Simulation summary

r²SCAN+rVV10 on rescaled r²SCAN geometries gives N trapped at a vacancy of Ni in NiAl in Pm-3m (N next to 1 Ni and 4 Al) (remark: not checked against measurements) a vacancy trapping energy of interstitial nitrogen neglecting zero-point energy (positive when trapping is favorable) of 1.05 eV and a N–vacancy binding energy (relative to interstitial N, positive for attraction, with r2SCAN ZPE correction) of 1.06 eV.